DFT results

At the r2SCAN+rVV10 level, K3Sc3US8 (space group R-3m) shows a size of the Sc NMR quadrupolar coupling CQ of 3.29 MHz and a highest nuclear quadrupole resonance frequency of scandium of 0.685 MHz.